HSE06 gives CuAgMnSiTe4 (I-4) a net moment of 0.62 μB per atom.